DFT results

* ZrTaSi2 (R-3m), Hf substituting for Zr, 1 in 7: r2SCAN lattice constant a 3.716 angstrom, c lattice constant 18.22 angstrom, mean dopant-site bond length (CN = 6) 2.663 angstrom, ΔV/V (per-atom volumes) -0.226 %